{"formula": "Sn2Sb2Te2Se3", "sg": "P-3m1", "xc": "DFT-HSE06", "calculated band-gap energy [eV]": 0.22}